Calculated properties

Compound & Space group & System & Method & Result \\
\hline
2H-SiC & P63mc & -1% uniaxial strain along [0001] & Vashishta (force field) & strain energy E_s 0.936 meV/atom; applied uniaxial stress (σ > 0 for tension) -2.912 GPa \\
Al4P3As & Amm2 & -3.6% biaxial strain in the (001) plane & DFT (LDA) & strain energy E_s 22.76 meV/atom; mean in-plane normal stress in the tension-positive convention -5.033 GPa \\
GeSb2Se4 & - & 2D sheet, +1.2% in-plane biaxial strain & rev-vdW-DF2 & strain energy E_s 1.813 meV/atom; avg. in-plane σ_2D (tension > 0) 1.195 N/m \\
IrCoGeSi & P21 & uniaxially strained by +1.5% along [100], zero transverse strain & PET-OMat-S (machine-learned potential) & strain energy E_s 1.612 meV/atom; applied uniaxial stress (σ > 0 for tension) 2.540 GPa \\
Ca2WMoO8 & C2 & -0.5% biaxial strain in the (010) plane & DFT-PBE & strain energy E_s 0.315 meV/atom; mean in-plane normal stress in the tension-positive convention -0.616 GPa \\
NaCl-type tin(II) selenide & - & uniaxially strained by -0.75% along [001] & DFT (LDA) & strain energy E_s 0.735 meV/atom; applied uniaxial stress (σ > 0 for tension) -1.213 GPa \\
ZrHfMo4N6 & P-3m1 & uniaxially strained by -3% along [0001] & PET-MAD-S 1.6 (machine-learned potential) & strain energy E_s 13.18 meV/atom; applied uniaxial stress (σ > 0 for tension) -12.78 GPa \\
ZrAsBr & - & sheet, +1% biaxial strain in its plane & DFT-PBEsol & strain energy E_s 1.591 meV/atom; avg. in-plane σ_2D (tension > 0) 0.638 N/m \\
TiWO5 & Amm2 & -1.6% uniaxial strain along [010] & MACE-MPA-0 (machine-learned potential) & strain energy E_s 2.978 meV/atom; applied uniaxial stress (σ > 0 for tension) -4.402 GPa \\
ordered Ga0.75Al0.25N & P-43m & uniaxially strained by +1% along [111] & GFN1-xTB (tight binding) & strain energy E_s 0.657 meV/atom; applied uniaxial stress (σ > 0 for tension) 1.659 GPa \\
Nb5N6 & P63/mcm & under biaxial strain of -1.5% in the (10-10) plane & PET-MAD-S 1.6 (machine-learned potential) & strain energy E_s 8.062 meV/atom; mean in-plane normal stress in the tension-positive convention -7.928 GPa \\
molybdenum(IV) selenide & - & 2D sheet, -0.5% in-plane biaxial strain & DFT-PBE & strain energy E_s 0.779 meV/atom; avg. in-plane σ_2D (tension > 0) -0.689 N/m \\